We ran PET-MAD-S 1.6 (machine-learned potential) on As substituting for S (site 2 of 3) in ZrTiS3Se (space group P3m1) (1 in 12) (remark: doubtful: it includes the strain energy of another functional's geometry) and found that its substitution energy E$_{sub}$ is 2.58 eV.
When boron substituting for nitrogen (B$_{\mathrm{N}}$) in tetragonal titanium(III) nitride (TiN) (space group #139) (-1% biaxial strain in the (001) plane, 1/16 doping) is calculated with PBEsol, the substitution energy E$_{sub}$ is 2.89 eV.
When lithium substituting for copper (Li$_{\mathrm{Cu}}$) (site 3 of 3) in trigonal Au1 Cu1 Sn2 (space group #156) (1 of 9 replaced) is calculated with MACE-MPA-0 (machine-learned potential), the substitution energy E$_{sub}$ is -0.37 eV.
When gallium substituting for silicon (Ga$_{\mathrm{Si}}$) (site 4 of 8) in monoclinic ordered W$_{0.5}$Mo$_{0.5}$Si$_{2}$ (space group #3) (1 of 24 replaced) is calculated with PBE, the substitution energy E$_{sub}$ is 0.13 eV.